compound & symmetry & system & functional & volume [Å³/atom] \\
\hline
rhombohedral In₇P₂As₄Sb & R3m & under 2 GPa pressure & DFT-r2SCAN & 27.7 \\